DFT results

At the PBEsol+U level, CuGaSeS (Cc) shows an electron band mass of 0.11 mₑ. At the r²SCAN level, tetragonal KNaLiVS4 (I-4) shows an electron band mass of 1.52 mₑ. At the HSE06 level, BaSrS2O8 (R-3) shows an electron band mass of 0.47 mₑ. At the r²SCAN+rVV10 level, monoclinic SnGe3SeS2Te (Pm) shows an electron band mass of 0.89 mₑ. At the LDA level, monoclinic Cd3Sn2ZnO6 (C2) shows an electron band mass of 1.11 mₑ. At the TM level, rhombohedral Cs2KAl3Bi3H3 (R3) shows an electron band mass of 0.07 mₑ. At the HLE17 level, orthorhombic Ag2CdGeS2Se2 (Fmm2) shows an electron band mass of 0.17 mₑ. According to r²SCAN+D3(BJ), monoclinic Hf2SSe3 (C2/m) (remark: doubtful) has an electron band mass of 0.50 mₑ. According to PBEsol, monoclinic Rb2Ra2S3 (C2/m) has an electron band mass of 0.37 mₑ. According to PBEsol, rhombohedral Ga7P2As5 (R3m) has an electron band mass of 0.05 mₑ. At the v2-sregTM level, orthorhombic Cu2SiS2Se (Imm2) shows an electron band mass of 0.34 mₑ. According to vdW-DF, trigonal HfSnPtS6 (P312) has an electron band mass of 0.92 mₑ. At the r²SCAN level, tetragonal Rb2SeCl4I2 (I4/mmm) shows an electron band mass of 0.37 mₑ. According to PBEsol, rhombohedral GaAl6P4As3 (R3m) has an electron band mass of 0.32 mₑ. At the vdW-DF level, triclinic GaPOS3 (P1) shows an electron band mass of 1.08 mₑ. At the WC level, rhombohedral Ba2AgP (R3m) shows an electron band mass of 0.38 mₑ. According to PBEsol, orthorhombic Li2ZnBr2Cl2 (Cmm2) has an electron band mass of 0.38 mₑ. At the LDA level, rhombohedral MgLu2HfO6 (R-3) shows an electron band mass of 0.48 mₑ. At the PBEsol level, monoclinic Na2Al2S3Se (C2) shows an electron band mass of 0.26 mₑ. At the r²SCAN level, tetragonal InGa2P2As (I-4m2) shows an electron band mass of 0.09 mₑ. According to PBEsol, trigonal Ca2ZnTe3 (P-3m1) has an electron band mass of 0.33 mₑ. According to rSCAN, NaGaGe (P63/mmc) has an electron band mass of 0.39 mₑ. At the HSE06 level, rhombohedral FrScSe2 (R-3m) shows an electron band mass of 0.48 mₑ. According to AM05, tetragonal MgHgS2 (I-42d) has an electron band mass of 0.17 mₑ.